| Compound | Symmetry | System | Functional | Result | observed |
|---|---|---|---|---|---|
| GaSb | - | at 1.5 GPa | r2SCAN | lattice constant a 6.080 Å; density 5.659 g/cm³; mean distance to the nearest neighbour 2.633 Å; shortest distance from Ga to its first shell of neighbours 2.633 Å; longest distance from Ga to its first shell of neighbours 2.633 Å; change in volume -2.587 % | GaSb (sphalerite, F-43m) at ambient pressure: density = 5.619 g/cm³; GaSb (zincblende, F-43m) at ambient pressure: a = 6.096 Å (298 K) |
| Tl₂PdBr₆ | Fm3̄m, no. 225 | - | SevenNet-l3i5 (machine-learned potential) | volume 31 Å³/atom | - |